Silicon replacing gallium (site 4 of 4) in Ga8P7As (space group Fmm2) (substituted fraction x = 1/24) was studied in r2SCAN, where its length of lattice vector a equals 7.751 Å, its cell length b equals 15.48 Å, its unit cell dimension c equals 10.93 Å, its mean distance between the dopant and its 4 nearest neighbours equals 2.292 Å and its ΔV/V (per-atom volumes) equals -0.250 %.
Within HSE06, fluorine replacing oxygen (5-fold site) in Rb3FeO3 (space group C2/m) (substituted fraction x = 1/12) is found to have a length of lattice vector a of 7.473 Å, a cell length b of 11.53 Å, a unit cell dimension c of 7.009 Å, a mean distance between the dopant and its 2 nearest neighbours of 2.264 Å and a ΔV/V (per-atom volumes) of 3.018 %.
Manganese replacing rhodium in RuRhCo (space group P3m1) (substituted fraction x = 1/9) was studied in PBEsol, where its length of lattice vector a equals 2.618 Å, its unit cell dimension c equals 6.302 Å, its mean distance between the dopant and its 12 nearest neighbours equals 2.602 Å and its ΔV/V (per-atom volumes) equals -0.686 %.
Within r2SCAN, barium replacing calcium in SrCaN4 (space group C2) (dopant: Ba, 11.1%) is found to have a length of lattice vector a of 6.514 Å, a cell length b of 4.067 Å, a unit cell dimension c of 6.707 Å, a mean distance between the dopant and its 10 nearest neighbours of 2.778 Å and a ΔV/V (per-atom volumes) of 2.310 %.